Computed values

crystal	space group	case	functional	remark	result
Co	P6$_{3}$/mmc	S interstitial (S$_{i}$), ferromagnetic host, most favorable position, sulfur adjacent to 7 cobalt atoms, supplied by H$_{2}$S giving off H$_{2}$	PBEsol on rescaled RPBE geometries	not checked against measurements	energy of solution ΔE$_{sol}$ (ZPE not included) 2.49 eV; solution energy including RPBE zero-point energy 2.43 eV
Ti2AlC	P63/mmc	interstitial Be	PBEsol on r²SCAN geometries	not checked against measurements	Be defect formation energy (reference: elemental bulk Be) 0.36 eV
Mo$_{2}$C	Pbcn	Ge atom occupying a C lattice site (Ge$_{C}$), chemical potentials bounded by the elemental phases or spontaneous vacancy formation, competing compounds not considered	DFT-r2SCAN	not checked against measurements	solution energy of Ge under Mo-rich conditions, relative to bulk Ge 3.79 eV; solution energy of Ge under C-rich conditions, relative to bulk Ge 4.29 eV
IrO$_{2}$	P4$_{2}$/mnm	Zn atom occupying an O lattice site (Zn$_{O}$), chemical potentials bounded by the elemental phases or spontaneous vacancy formation, competing compounds not considered	PBEsol on r²SCAN geometries	not checked against measurements	solution energy of Zn under Ir-rich conditions, relative to bulk Zn 3.17 eV; solution energy of Zn under O-rich conditions, relative to bulk Zn 4.50 eV
ZrSi$_{2}$	Cmcm	B interstitial (B$_{i}$), lowest-energy site, kick-out configuration with B on the Si site, B coordinated by 3 Si, host Si displaced from lattice sites, B from B$_{2}$H$_{6}$ releasing H$_{2}$	RPBE on rescaled r²SCAN geometries	not checked against measurements	energy of solution ΔE$_{sol}$ (ZPE not included) 2.50 eV; dissolution energy with r2SCAN zero-point correction 2.15 eV
NbC	Fm-3m	one B atom captured by the C monovacancy, B coordinated by 6 Nb, vacancy formation energy included, referenced to α-rhombohedral B and elemental C	PBEsol on rescaled r²SCAN geometries	not checked against measurements; the defect's cell may have distorted, which slightly raises its energy	energy of solution ΔE$_{sol}$ (ZPE not included) 0.19 eV
Mo3Si	Pm-3n	C trapped at a vacancy of Mo, C next to 1 Si and 5 Mo, including the vacancy's formation, C taken from diamond, removed Mo referred to the pure element	PBEsol on rescaled r²SCAN geometries	not checked against measurements	energy of solution ΔE$_{sol}$ (ZPE not included) 3.50 eV
HfB$_{2}$	P6/mmm	Sn atom occupying a Hf lattice site (Sn$_{Hf}$), chemical potentials bounded by the elemental phases or spontaneous vacancy formation, competing compounds not considered	DFT-r2SCAN	not checked against measurements; may not be converged with the cell's size	solution energy of Sn under Hf-rich conditions, relative to bulk Sn 7.28 eV; solution energy of Sn under B-rich conditions, relative to bulk Sn 4.07 eV
TaC	Fm-3m	interstitial Os	RPBE on r²SCAN geometries	not checked against measurements	Os defect formation energy (reference: elemental bulk Os) 9.80 eV
Ni3Si	Pm-3m	Pt on Si's site, rich limits set by the pure elements or spontaneous vacancies, ignoring other compounds	DFT-r2SCAN	not checked against measurements	solution energy of Pt under Ni-rich conditions, relative to bulk Pt 0.91 eV; solution energy of Pt under Si-rich conditions, relative to bulk Pt 2.65 eV
ScAl	Pm-3m	Sb on Sc's site	PBEsol on r²SCAN geometries	not checked against measurements; may not be converged with the cell's size	heat of solution of antimony (references: bulk Sb and bulk Sc) 1.73 eV
HfC	Fm-3m	Ta on Hf's site, rich limits set by the pure elements or spontaneous vacancies, ignoring other compounds	optB86b-vdW on r²SCAN geometries	not checked against measurements	solution energy of Ta under Hf-rich conditions, relative to bulk Ta -0.35 eV; solution energy of Ta under C-rich conditions, relative to bulk Ta -1.77 eV
Sb_i in a-SiBCN:H (8% H)	-	charge state q = +3, electron chemical potential at midgap, average over the cells' most stable sites	DD-PBE0 on r²SCAN geometries	not checked against measurements; the glass is a bond-switching model; the guest binds to a flaw of the glass in some cells; the glass settled further in some cells	dissolution energy with respect to a free Sb atom 0.44 eV
interstitial La in amorphous Cu$_{50}$Ta$_{50}$	-	largest-void insertion with ionic relaxation, mean of the per-site values	RPBE on r²SCAN geometries	not checked against measurements; a learned potential made the glass	formation energy in the La-rich limit (bulk La reference) 1.65 eV
RuSi	Pm-3m	Sn atom occupying a Ru lattice site (Sn$_{Ru}$)	RPBE on r²SCAN geometries	not checked against measurements; may not be converged with the cell's size	heat of solution of tin (references: bulk Sn and bulk Ru) 5.71 eV
MoN	Pnma	Cd atom occupying a N lattice site (Cd$_{N}$), chemical potentials bounded by the elemental phases or spontaneous vacancy formation, competing compounds not considered	RPBE on r²SCAN geometries	not checked against measurements; the perfect host can distort, which makes this less sure	solution energy of Cd under Mo-rich conditions, relative to bulk Cd 7.54 eV; solution energy of Cd under N-rich conditions, relative to bulk Cd 7.98 eV
Zr	P6$_{3}$/mmc	Mn interstitial (Mn$_{i}$)	optB86b-vdW on r²SCAN geometries	not checked against measurements	Mn defect formation energy (reference: elemental bulk Mn) 1.13 eV
Ni2Si	Pnma	interstitial Mn	PBEsol on r²SCAN geometries	not checked against measurements; it pushes an atom of Ni off its site	Mn defect formation energy (reference: elemental bulk Mn) 3.71 eV
V$_{2}$AlC	P6$_{3}$/mmc	Sn atom occupying a C lattice site (Sn$_{C}$)	DFT-r2SCAN	not checked against measurements	solution energy of Sn relative to bulk Sn and diamond 9.04 eV
isolated Rh atom dissolved in a-SiOₓ of composition x = 1.5	-	net charge 0, mean of per-cell minimum-energy sites	HSE06 on r²SCAN geometries	not checked against measurements; the glass is a bond-switching model; the glass settled further in some cells	dissolution energy with respect to a free Rh atom -3.08 eV
interstitial Y in amorphous AlN	-	charge state q = +3, electron chemical potential at midgap, average over the cells' most stable sites	r²SCAN+rVV10 on r²SCAN geometries	not checked against measurements; a learned potential made the glass	formation energy in the Y-rich limit (bulk Y reference) 0.04 eV; dissolution energy with respect to a free Y atom -4.29 eV
OsAl	Pm-3m	Ag atom occupying an Al lattice site (Ag$_{Al}$)	optB86b-vdW on r²SCAN geometries	not checked against measurements	heat of solution of silver (references: bulk Ag and bulk Al) 3.37 eV
TiN	Fm-3m	Sb atom occupying a N lattice site (Sb$_{N}$)	DFT-r2SCAN	not checked against measurements	dissolution energy of Sb with bulk Sb and N$_{2}$ as reference states 11.36 eV
Ta	Im-3m	He trapped at a vacancy, He next to 14 Ta, including the vacancy's formation, He taken from He gas	RPBE on rescaled r²SCAN geometries	not checked against measurements	energy of solution ΔE$_{sol}$ (ZPE not included) 4.75 eV; dissolution energy with r2SCAN zero-point correction 4.80 eV